Calculated properties

At the WC level, Na2BrI [P4/mmm] (P2/m order with 67% unlike pairs) (remark: doubtful: it includes the strain energy of another functional's geometry) shows an energy relative to the R-3m ordering of 12.90 meV atom⁻¹.